DFT results

Zr2Br3Cl [#6] (gap: HSE06, wavelength: 589, thickness: 500) was studied in an independent-particle absorption spectrum (r2SCAN+rVV10, shifted to HSE06's gap), where its calculated optical absorption edge minus bandgap equals 0.52 eV, its 589 nm refractive index equals 3.74 and its birefringence (λ = 589 nm) equals 2.191. AgSnF8 (silver tin fluoride) [#12] was studied in DFT-PBE, where its highest magnetic moment on any atom equals 0.35 μ_B, its magnetization equals 0.00 T and its magnetic energy difference ΔE = E_other − EFM (lowest-energy other order) equals -3 meV per magnetic atom.